Computed values

AgNi5Te8 (I-4m2), neutral Ag on the Ni site (4-fold site), 28-site supercell
functional: HSE06
density of states within about 0.4 eV of the Fermi level: 0.499 states/eV per atom

(11-20)-oriented CsTlTe surface (P3m1), 9.9 Å slab
functional: PBEsol
ionization potential: 3.70 eV

Ta3Zn2N (P4132)
functional: r2SCAN
lattice constant a: 6.951 Å
density: 13.60 g/cm³
mean distance to the nearest neighbour: 2.301 Å
shortest distance between two atoms: 2.169 Å

TaCuAl6 (P4/mmm)
functional: r²SCAN-L
density of states within about 0.4 eV of the Fermi level: 0.501 states/eV per atom

TiO2-II, K substitutional on Ti, sublattice concentration 1/8
functional: HSE06
substitution energy: 11.92 eV

RuB (P-6m2), Sb substitutional on Ru, sublattice concentration 1/18
functional: r²SCAN+SOC
remark: doubtful: it includes the strain energy of another functional's geometry
substitution energy: 5.09 eV

SnPt7Al4 (Cm), widely separated impurity pair
functional: HISS
density of states within about 0.4 eV of the Fermi level: 0.262 states/eV per atom

Ca2PdH4 (I4/mmm)
functional: r2SCAN
lattice constant a: 3.550 Å
lattice constant c: 13.81 Å